Calculated properties

- Fe3 Li2 Nb1 O8 [Cc, No. 9]: r²SCAN total magnetic moment per atom 0.00 μB/atom